First-principles data

## bare AlN(10-10), Al atom (in C4H10Al; bonded to 2 C, and to 2 N of the surface) of reacted AlEt3 (split into C4H10Al (on Al and N) and C2H5 (on Al)), coverage 1.08 per nm²
HSE06 ΔSCF on r2SCAN+rVV10 geometries results
remark: its lab check passed, but had no case like this; its calibration, in a metal, may not carry over; other products may be lower
Al 2p3/2 BE (vs. E$_{vac}$ of the adsorbate-free surface, one-point calibration to experiment): 78.38 eV

## F/a-Al$_{2}$O$_{3}$ at 7.2 F atoms nm⁻², surface Al atom (bonded to 2 F and 2 O, and to N of the adsorbate; 0.8 Å below the adsorbate-free surface's top heavy atom) beside intact adsorbed SiMe2(NMe2)2, coverage 0.90 per nm²
HSE06 ΔSCF on r2SCAN+rVV10 geometries results
remark: its lab check passed, but had no case like this; one small patch, and a learned potential made the glass; the surface is metastable, as it has a lower form; its calibration, in a metal, may not carry over
Al 2p3/2 BE (vs. E$_{vac}$ of the adsorbate-free surface, one-point calibration to experiment): 81.25 eV

## fluorinated monoclinic HfO2(001), with 7.6 bridging F per nm², Al atom (bonded to 3 Cl, and to O of the surface) of intact adsorbed AlCl3, coverage 0.95 per nm²
r2SCAN ΔSCF on r2SCAN+rVV10 geometries results
remark: its lab check passed, but had no case like this; one of several forms of this termination; the surface is metastable, as it has a lower form; its calibration, in a metal, may not carry over
Al 2p3/2 BE (vs. E$_{vac}$ of the adsorbate-free surface, one-point calibration to experiment): 80.75 eV

## adsorbate-free Cu(111), Al atom (bonded to 9 Cu of the surface) of the adsorbed product of the step AlMe* → Al* + Me* (earlier: AlMe3 monomer dissociates at its bond to Me, then the fragment gives Me to the face), coverage 1.14 per nm²
r2SCAN ΔSCF on r2SCAN+rVV10 geometries results
remark: its lab check passed, but had no case like this; its calibration, in a metal, may not carry over; the product may have lower forms
E$_{B}$(Al 2p3/2) (E$_{F}$ = 0, calibrated to one experimental line): 72.34 eV

## β-Si$_{3}$N$_{4}$(10$\bar{1}$0) (4.5 NH$_{2}$/nm², 4.5 NH/nm²), Al atom (bonded to 3 Cl, and to 2 N of the surface) of intact adsorbed AlCl3, coverage 0.76 per nm²
PBEsol ΔSCF on r2SCAN+rVV10 geometries results
remark: its lab check passed, but had no case like this; its calibration, in a metal, may not carry over
Al 2p3/2 BE (vs. E$_{vac}$ of the adsorbate-free surface, one-point calibration to experiment): 78.54 eV